trigonal Ca2In2S5 in P-3m1, no. 164, +1.6% biaxial strain in the (0001) plane, other dimensions held
functional: HSE06+D3
mean distance to the nearest neighbour: 2.558 Å
shortest distance from In to its first shell of neighbours: 2.366 Å
longest distance from In to its first shell of neighbours: 2.559 Å

trigonal Cs2AgRhCl6 in P-3m1, no. 164
functional: DFT-PBEsol
elastic Debye temperature: 120.8 K

trigonal B2Al2P3As in P3m1, no. 156
functional: DFT-HSE06
theoretical band gap: 1.27 eV

Zn7S2Te5 in R3m
functional: DFT-r2SCAN
energy of formation: -0.62 eV/atom